[HSE06 on r2SCAN geometries] amorphous oxide of Ga and Zn in the atomic ratio 1:5, Zn atom (bonded to 4 O; 3.78 Å from the defect) (the lower in coupling of 2 such) at an O vacancy (charge +2; the missing O was bonded to 1 Ga and 2 Zn; nearest metals Zn at 2.0 Å, Zn at 2.7 Å, Ga at 2.7 Å, Zn at 2.8 Å and Zn at 3.0 Å) (remark: such values missed their lab check; a learned potential made the glass; includes a lasting rearrangement of the glass): nuclear quadrupole coupling constant C_Q of ⁶⁷Zn = -36.8 MHz